Computed values

- Ti4PbGe [P-6m2, No. 187]: PBEsol mixing energy relative to Ti2Ge and Ti2Pb in the P63/mmc structure 56.05 meV per atom